rock salt InN (Fm-3m) by hybrid DFT (HSE06) -> computed lowest direct bandgap 1.82 eV; vs lab value: InN (wurtzite, P63mc): band gap = 0.7 eV (298 K, approximate)